Computed values

[HSE06] Ni₃PdTiZr₂As₄ (P1), neutral arsenic vacancy (9-fold site), 33-atom cell: calculated occupied-unoccupied gap = 0.000 eV